DFT results

* CrAu5 (C2/m): BEEF-vdW near-Fermi-level density of states (DOS, window half-width ≈ 0.4 eV) 0.387 states/eV per atom, highest spin magnetic moment among all atomic sites 3.694 μ_B
* Sc₂In₂AlN₅ (scandium indium aluminum nitride) (R3m), R3m ordering, 25% unlike pairs: MACE-MPA-0 (machine-learned potential) configurational energy relative to the ordered R-3m structure containing 0% unlike pairs 8.075 meV atom⁻¹
* Mg₁₄Si₅O₂₄ (Pbam): HISS theoretical band gap E_g 7.94 eV
* La₃Cu₂Ga₂ intermetallic (C2/m): GGA-PBEsol cell volume per atom 23.7 Å^3/atom
* Co₂Pd₂Ni intermetallic (I4mm): HSE theoretical band gap E_g 0.00 eV
* SrCo₃O₄ (strontium cobalt oxide) (P4/mmm): r²SCAN (remark: doubtful) spin polarization ratio near the Fermi energy -66.75 %
* ZrPtSi (Pnma), +3.6% uniaxial strain along [100], other dimensions held: LDA theoretical band gap E_g 0.00 eV
* CaSnO₃ (calcium tin oxide) (I4/mcm): SevenNet-0 (machine-learned potential) E_form -2.22 eV atom⁻¹